The reaction O-H* + Ru(dmpd)2 → O-Ru(dmpd)* + Hdmpd (Ru(dmpd)2 = bis(2,4-dimethylpentadienyl)ruthenium) on β-Si3N4(0001) with 6.0 OH and 6.0 NH per nm² (1.50 nm² cell, gas at 10 Pa) was studied in transition-state theory on HSE06-D3(BJ)//r2SCAN+rVV10 (remark: not checked against measurements; the slab has a lower form), where its −kB d ln k_des/d(1/T) of the gaseous product at 250 °C equals 0.98 eV and its 250 °C desorption rate constant of the gaseous product, as log10(k/s⁻¹) equals 10.9.
Within transition-state theory on r2SCAN+rVV10, the reaction Ru(EtCp)2 → C14H17Ru* + H* (by C-H scission, and then H2O leaves to the gas; Ru(EtCp)2 = bis(ethylcyclopentadienyl)ruthenium) at a full inhibitor layer of aniline (bound by aniline + OH* → C6H6N* + H2O; 3.6 per nm²), less one molecule per cell, on native cobalt oxide, modelled as wurtzite CoO(0001) with 5.7 bridging OH/nm² (at a gas pressure of 10 Pa, in a 1.40 nm² simulation cell) (remark: not checked against measurements; other bonds change too; the reference layer relaxed to a lower form; with estimated vibrations) is found to have a −kB d ln k_des/d(1/T) of the gaseous product at 250 °C of 1.31 eV, a log10 of the attempt frequency for desorption of the volatile product in s⁻¹ at 250 °C of 17.1 and a 250 °C desorption rate constant of the gaseous product, as log10(k/s⁻¹) of 4.5.
Within transition-state theory on r2SCAN+rVV10, the reaction O-H* + Ru(EtCp)2 → O-Ru(EtCp)* + EtCpH (Ru(EtCp)2 = bis(ethylcyclopentadienyl)ruthenium) at a full inhibitor layer of acetylacetone (enol) (bound by Hacac + OH* → C5H7O2* + H2O; 3.6 per nm²), less one molecule per cell, on amorphous Al2O3 with 7.2 OH/nm² (at a gas pressure of 10 Pa, in a 1.11 nm² simulation cell) (remark: not checked against measurements; one patch of a glass that a learned potential made; the separated products may be too high; the slab has a lower form; with estimated vibrations) is found to have a −kB d ln k_des/d(1/T) of the gaseous product at 250 °C of 0.84 eV, a log10 of the attempt frequency for desorption of the volatile product in s⁻¹ at 250 °C of 20.2 and a 250 °C desorption rate constant of the gaseous product, as log10(k/s⁻¹) of 12.1.
Within transition-state theory on r2SCAN+rVV10, the reaction C3H9OSi* + H* → C3H10OSi at a full inhibitor layer of (dimethylamino)trimethylsilane (bound by SiMe3(NMe2) + H* → SiC3H9* + C2H7N; 2.8 per nm²) on OH-covered Cu2O(100) (5.6 bridging OH per nm²), a model for native Cu oxide (in-plane cell area 1.43 nm²) (remark: this method missed its lab check on layers' densities and losses; with estimated vibrations) is found to have a −kB d ln k_des/d(1/T) of the gaseous product at 250 °C of 1.07 eV, a log10 of the attempt frequency for desorption of the volatile product in s⁻¹ at 250 °C of 18.2 and a 250 °C desorption rate constant of the gaseous product, as log10(k/s⁻¹) of 7.9.